Calculated properties

Li2KF3 in Immm, +0.8% biaxial strain parallel to (010) by evGW0@PBEsol -> calculated lowest direct bandgap 11.69 eV
ordered In0.2Al0.8Sb in I-4m2, -2.4% biaxial strain parallel to (001) by HSE03 -> calculated lowest direct bandgap 1.582 eV
CdSnSeTe in P6_3mc by M06-SX -> calculated lowest direct bandgap 0.939 eV
Sc3LuN4 in P4/mmm by HSE06 (remark: doubtful) -> calculated lowest direct bandgap 0.748 eV
GaTl2AgF6 in P-3m1 by HISS -> calculated lowest direct bandgap 5.764 eV
B2PAs in P-4m2, uniaxially strained by -3.6% along [100], zero transverse strain by DSH -> calculated lowest direct bandgap 1.558 eV
SnAlTe3 in P-31m by LDA -> calculated lowest direct bandgap 0.680 eV
TlHSe in P-1 by RS-DDH -> calculated lowest direct bandgap 1.438 eV
Zn2OS in I-42d by HSE06 -> calculated lowest direct bandgap 2.560 eV
ordered MgS0.8Se0.2 in R3m by HSE06 -> calculated lowest direct bandgap 3.750 eV
Ga2ZnSrO5 in C2 by HSE06 -> calculated lowest direct bandgap 3.516 eV
2H-WS2 in P6_3/mmc, +1% uniaxial deformation along [1-100] by HSE06+D3(BJ) -> calculated lowest direct bandgap 2.189 eV; vs experimental value: unstrained WS2 (P63/mmc): smallest direct gap = 1.98 eV (300 K, A exciton transition energy, exciton binding not added)